DFT results

Within mBEEF, tetragonal GdFe2Si2 (space group I4/mmm) is found to have a magnetic moment per atom of 0.27 μB/atom.

orthorhombic NiB (space group Cmcm) (uniaxial ε_[010] = -4.5%, ε_⊥ = 0) was studied in DFT-HSE06, where its calculated E_g equals 0.00 eV. Experimentally, unstrained NiB (Cmcm) has a band gap of 0 eV (metallic, no gap).